First-principles data

| Crystal | Symmetry | Method | Remark | E_mix (ref. HgZn2SSe2 and HgCd2SSe2, both Cm) [meV/atom] |
|---|---|---|---|---|
| Hg2Zn3CdS2Se4 | P1 | LDA | doubtful: it includes the strain energy of another functional's geometry | 2.355 |